L12 AuPd3
functional: DFT (LDA)
lowest zone-center optical phonon frequency (negative if imaginary): 138.0 cm⁻¹

MgPbSSe (P3m1), with the lattice vectors of MgCdSSe
functional: DFT (PBEsol)
remark: without LO-TO splitting
ω_max(Γ): 402 cm⁻¹

Co6FeNi7 (P4/mmm)
functional: DFT (PBE)
formation energy from the elements: 0.1 eV/atom

InAlPSb (Pmm2), -1% uniaxial strain along [001]
functional: PET-OMAD-S+D3(BJ) (machine-learned potential)
lowest zone-center optical phonon frequency (negative if imaginary): 54.99 cm⁻¹

elpasolite Cs2LiYCl6 (Fm-3m)
functional: DFT (PBEsol)
remark: without LO-TO splitting
ω_max(Γ): 282 cm⁻¹

C16 Zr2Ni (I4/mcm), +2% biaxial strain in the (001) plane
functional: DFT (PBE)
(001) out-of-plane strain: -2.137 %

BiCaMg2P (P3m1)
functional: DFT (PBEsol)
volume per atom: 25 Å3/atom

Ag2CsF7Fe2 (I4/mmm)
functional: PBE+U
magnetic moment: 0.0 Bohr magnetons per atom